DFT results

| crystal | symmetry | theory | calculated Eg [eV] | experiment |
|---|---|---|---|---|
| ordered Al0.5Ga0.5 | P4/mmm, tetragonal | DFT-r2SCAN | 0.00 | - |
| zinc blende ScN | - | DFT-PBEsol | 2.36 | ScN (Fm-3m): band gap 0.9 eV |